## PdGeS$_3$, iron-on-palladium substitution in a sheet, 1 in 4
DFT-LDA results
work function: 5.4 eV

## monoclinic Cu$_2$In$_2$Sb (C2/m), (100) facet, 17.2 Å film
HSE results
remark: doubtful: it includes the strain energy of another functional's geometry
surface energy: 0.5 J/m²

## cubic AlS (Fm$\bar{3}$m)
GGA-PBEsol results
bulk modulus: 78 GPa

## rhombohedral Sr$_2$RhZn (R3m)
GGA-PBEsol results
lowest optical phonon at the zone centre (negative if imaginary): 76.40 cm⁻¹

## orthorhombic LaAuInGa$_2$ (Imm2)
GGA-PBEsol results
formation energy: -0.6 eV per atom

## BaMgAg (I4/mmm), (100) surface, 11.8 Å film
PET-OMAD-S (machine-learned potential) results
surface energy: 0.5 J/m²

## trigonal Ba$_3$Au$_2$Zn$_2$P$_4$ (P$\bar{3}$m1)
HSEsol results
density of states within about 0.4 eV of the Fermi level: 0.098 states/eV per atom

## tetragonal Sc$_5$Cu$_4$Al (P4/mmm)
r²SCAN results
volume: 17 Å³ per atom

## cubic LuNi$_4$Cd (F$\bar{4}$3m), neutral missing lutetium atom, 24-atom cell, from the pure elements
SevenNet-0 (machine-learned potential) results
formation energy: 3.5 eV

## monoclinic InGaSe$_2$ (C2/m), sheet, 1 layer
rev-vdW-DF2 results
ionization potential: 6.0 eV

## orthorhombic Fr$_4$AuCl$_3$ (Cmmm), neutral missing chlorine atom (site 2 of 2), 32-atom cell, from the pure elements
r²SCAN results
formation energy: 4.5 eV

## tetragonal Mg$_3$La$_4$Y (P4/mmm)
GGA-PBEsol results
density of states within about 0.2 eV of the Fermi level: 1.175 states/eV per atom
shear modulus (Hill average): 20.19 GPa
Young's modulus (Hill average): 50.94 GPa
elastic constant C11: 50.67 GPa
elastic constant C12: 25.47 GPa
elastic constant C13: 31.04 GPa